First-principles data

formula, symmetry, case, functional, F adsorption energy (HSE06+D4) [eV]
orthorhombic Y3AlO6(110) surface, Cmc2_1, slab: large, the study of adsorption in HSE06+D4 (starting from r2SCAN's structures), 0.606